Computed values

Q: What does r2SCAN give for monoclinic Ga₃Hf₄Si₅ (Cm)?
A: The mean distance from the Hf site to its first shell of neighbours is 2.877 Å.